amorphous gallium-zinc oxide (1:5 Ga:Zn), H that isn't a hydroxyl's at an O vacancy holding one H (charge 0; with one electron trapped on metals) / LAK on r²SCAN geometries (remark: not checked against measurements; a learned potential made the glass; such forms are almost never the stable ones; most sites may ionize in a larger cell; some sites aren't minima in HSE06) / mean value of the isotropic ¹H hyperfine parameter over 25 sites 66 MHz / minimum isotropic ¹H hyperfine coupling constant over 25 sites 3.0 MHz / maximum ¹H Fermi contact term among 25 sites 206 MHz / 1σ scatter of the ¹H Fermi contact coupling over 25 sites 65 MHz / a$_{iso}$(¹H), mean of 4 sites with 1 Ga and 1 Zn bonded 93 MHz / ⟨A$_{iso}$⟩ for ¹H over the 15 sites bonded to 2 Zn 67 MHz
amorphous indium-zinc oxide (1:2 In:Zn), H atom (neighbours Zn at 1.63 Å (which has 3 O), Zn at 1.75 Å (3 O); nearest O at 2.62 and 2.75 Å) at an O vacancy holding one H (charge 0; as H on metal; the missing O was bonded to 1 In and 3 Zn; nearest metals Zn at 2.0 Å, Zn at 2.3 Å, Zn at 2.3 Å, In at 2.4 Å and Zn at 2.7 Å) / LAK on r²SCAN geometries (remark: not checked against measurements; a learned potential made the glass; it may ionize in a larger cell; this form is never the stable one in HSE06) / ¹H Fermi contact hyperfine coupling 28 MHz / ¹H HFCC (smallest-magnitude principal component) 24.5 MHz / intermediate-magnitude principal value of the ¹H hyperfine tensor 24.9 MHz / A$_{max}$(¹H) (hyperfine principal value of largest magnitude) 34.5 MHz
amorphous indium-zinc oxide (1:1 In:Zn), H atom (neighbours Zn at 1.68 Å (which has 3 O), In at 2.04 Å (5 O); nearest O at 2.72 and 2.87 Å) at an O vacancy holding one H (charge 0; as H on metal; the missing O was bonded to 2 In and 1 Zn; nearest metals Zn at 1.9 Å, In at 2.1 Å, In at 2.9 Å, In at 3.2 Å and In at 3.4 Å) / LAK on r²SCAN geometries (remark: not checked against measurements; a learned potential made the glass; it may ionize in a larger cell; this form is never the stable one in HSE06) / ¹H Fermi contact hyperfine coupling 53 MHz / ¹H HFCC (smallest-magnitude principal component) 49.9 MHz / intermediate-magnitude principal value of the ¹H hyperfine tensor 50.1 MHz / A$_{max}$(¹H) (hyperfine principal value of largest magnitude) 59.1 MHz
amorphous Ga-Zn oxide (Ga:Zn = 5:1), H atom (no metal; nearest O at 2.62 and 2.70 Å; H at 0.746 Å) at an O vacancy with two H 2.3 and 2.4 Å away (charge +1; as H2; the missing O was bonded to 3 Ga; the metals nearest to the vacant site are Ga at 1.7 Å, Ga at 2.6 Å, Ga at 2.8 Å, Ga at 2.9 Å and Ga at 3.4 Å) / DFT-r2SCAN (remark: not checked against measurements; a learned potential made the glass; this form is never the stable one in HSE06) / ¹H Fermi contact hyperfine coupling 12 MHz / ¹H HFCC (smallest-magnitude principal component) 10.1 MHz / intermediate-magnitude principal value of the ¹H hyperfine tensor 10.8 MHz / A$_{max}$(¹H) (hyperfine principal value of largest magnitude) 15.0 MHz
amorphous InGaZnO4 of low density (5.24 g/cm³), H atom (neighbours Zn at 1.75 Å (which has 2 O), In at 1.90 Å (3 O); nearest O at 2.53 and 2.93 Å) at an O vacancy holding one H (charge 0; as H on metal; the missing O was bonded to 2 In, 1 Ga and 1 Zn; nearest metals Zn at 1.7 Å, Ga at 1.9 Å, In at 2.3 Å, In at 2.6 Å and In at 3.9 Å) / DFT-r2SCAN (remark: not checked against measurements; a learned potential made the glass; this form is never the stable one in HSE06) / ¹H Fermi contact hyperfine coupling 127 MHz / ¹H HFCC (smallest-magnitude principal component) 121 MHz / intermediate-magnitude principal value of the ¹H hyperfine tensor 121 MHz / A$_{max}$(¹H) (hyperfine principal value of largest magnitude) 140 MHz
amorphous indium gallium zinc oxide with an atomic ratio of In:Ga:Zn = 2:1:1, H atom (neighbours Ga at 1.73 Å (which has 3 O), In at 1.91 Å (3 O); nearest O at 2.58 and 2.66 Å) at an O vacancy holding one H (charge 0; as H on metal; the missing O was bonded to 2 In and 1 Ga; nearest metals In at 1.7 Å, Ga at 2.0 Å, In at 2.2 Å, Zn at 3.8 Å and In at 3.9 Å) / LAK on r²SCAN geometries (remark: not checked against measurements; a learned potential made the glass; it may ionize in a larger cell; this form is never the stable one in HSE06) / ¹H Fermi contact hyperfine coupling 220 MHz / ¹H HFCC (smallest-magnitude principal component) 214 MHz / intermediate-magnitude principal value of the ¹H hyperfine tensor 218 MHz / A$_{max}$(¹H) (hyperfine principal value of largest magnitude) 227 MHz